Calculated properties

Ni2Ag3 in C2/m, (100) surface, 7.6 Å film by EAM (force field) -> surface energy 1.13 J/m²
GaAlO3 in R-3, (0001) surface, 17.7 Å film by DFT (LDA) (remark: doubtful: it includes the strain energy of another functional's geometry) -> surface energy 1.31 J/m²
BaSrO2 in P4/mmm, no. 123, (110)-oriented surface, d_slab = 5.4 Å by rigid-ion Morse (force field) -> surface energy 0.55 J/m²
In2Al2PAs3 in Cm, (010) surface, 10.2 Å film by DFT (LDA) -> surface energy 0.74 J/m²